First-principles data

Q: What does r2SCAN give for the (001) surface of SiSn (P4322) (4.5 Å film, hydrogen-capped)?
A: The E_vac − E_VBM is 5.7 eV.

Q: What does HSE12+SOC give for AuC2Rb(110) surface (P4/mmm, No. 123) (film thickness 12.6 Å)?
A: The E_vac − E_VBM is 5.4 eV.

Task: estimate the LDA result for a sheet of CdClI (P21/m) (1 layer).
Answer: E_vac − E_VBM 6.6 eV

Q: What does r2SCAN+D3(BJ) give for CaCd2Cs2S4(010) surface (C2/m, No. 12) (film thickness 8.4 Å)?
A: The E_vac − E_VBM is 4.2 eV.